According to DFT (r2SCAN), a substrate-free layer, 1.28 nm thick, parallel to the (0001) plane of tungsten carbide (P$\bar{6}$m2, No. 187) (9 atomic layers thick, W-terminated top and bottom, top side covered with 6.8 ordered H adatoms per nm²) has a vertical distance of hydrogen above the slab's uppermost atom of 0.96 angstrom and a shortest H–W adsorbate–substrate distance of 1.96 angstrom.